DFT results

DFT (r2SCAN) predicts that Ta5W [C2/m] has a single-crystal elastic constant C11 of 314 GPa, a single-crystal elastic constant C12 of 174 GPa, a single-crystal elastic constant C13 of 162 GPa, a single-crystal elastic constant C22 of 320 GPa, a single-crystal elastic constant C23 of 164 GPa and a single-crystal elastic constant C33 of 314 GPa. DFT (r2SCAN) gives LaNiZn11 [C2/m] an average QTAIM atomic volume of La of 21.4 Å³, an average QTAIM atomic volume of Ni of 13.8 Å³ and an average QTAIM atomic volume of Zn of 14.9 Å³. DFT (r2SCAN) gives NiPtRh [I4mm] a volume-normalised absorption cross-section of a small spherical particle in water over 400–700 nm of 11 μm²/μm³ and a volume-normalised absorption cross-section of a small spherical particle in water over 700–1350 nm of 2.5 μm²/μm³. DFT (r2SCAN) gives Mg<sub>2</sub>Rh<sub>4</sub>Zn<sub>3</sub> [C2/m] a g(E<sub>F</sub>) of 0.44 per eV per atom. r²SCAN+rVV10 shifted to the HSE06 gap predicts that Br<sub>4</sub>InNa [P2<sub>1</sub>2<sub>1</sub>2<sub>1</sub>] has a photon energy at which the direct absorption coefficient reaches 1 μm⁻¹ of 3.95 eV, a theoretical excess of the optical onset over the energy gap of 0.03 eV, a photon energy at which the direct absorption coefficient reaches 10 μm⁻¹ of 4.53 eV, an absorption coefficient at 589 nm from direct transitions of 0.00 per μm and an ideal PCE at 0.5 μm absorber thickness (direct transitions only) of 0.0 %. DFT (r2SCAN) predicts that La<sub>3</sub>Pd<sub>8</sub>Zn [R3m] has an absorptive part of the interband relative permittivity at 0.5 eV of 55, an absorptive part of the interband relative permittivity at 0.75 eV of 37, an absorptive part of the interband relative permittivity at 1 eV of 30, an absorptive part of the interband relative permittivity at 1.25 eV of 30, an absorptive part of the interband relative permittivity at 1.5 eV of 29 and an absorptive part of the interband relative permittivity at 2 eV of 18. DFT (r2SCAN) predicts that Mg2NbIr2 [Cmmm] has a magnitude of the Nb quadrupole coupling constant of 3.72 MHz and a highest Nb NQR frequency of 0.591 MHz. r²SCAN+rVV10 predicts that K2USb2S6 [C2/m] has a magnetic moment of 0.0 Bohr magnetons per atom.